Computed values

Task: estimate the DFT-r2SCAN result for Ta₂Al₃ (C2/m, No. 12).
Answer: states at Fermi level with spin-orbit coupling 0.39 per eV per atom and cohesive energy with spin-orbit coupling 5.43 eV/atom

Task: estimate the DFT-r2SCAN result for W₂MoCoB₃ (Cmcm, No. 63).
Answer: states at Fermi level with spin-orbit coupling 0.41 per eV per atom

Q: What does DFT-r2SCAN give for LaPtZn (P6̄2m, No. 189)?
A: The states at Fermi level with spin-orbit coupling is 0.69 per eV per atom and the cohesive energy with spin-orbit coupling is 4.43 eV/atom.

Task: estimate the r²SCAN+rVV10 result for Y₆Rh₂AuTe₃ (C2/m, No. 12).
Answer: states at Fermi level with spin-orbit coupling 0.46 per eV per atom

Task: estimate the DFT-r2SCAN result for Mn₂Pd₃Sb (P3̄m1, No. 164).
Answer: states at Fermi level with spin-orbit coupling 0.37 per eV per atom

Task: estimate the DFT-r2SCAN result for Pd₃Au₂Sb₂ (C2/m, No. 12).
Answer: states at Fermi level with spin-orbit coupling 0.24 per eV per atom

Q: What does DFT-r2SCAN give for Ir2VTe6 (C2/m)?
A: The states at Fermi level with spin-orbit coupling is 0.26 per eV per atom.

Q: What does DFT-r2SCAN give for Mn₅Pd₆Sn (P2/m, No. 10)?
A: The states at Fermi level with spin-orbit coupling is 0.34 per eV per atom.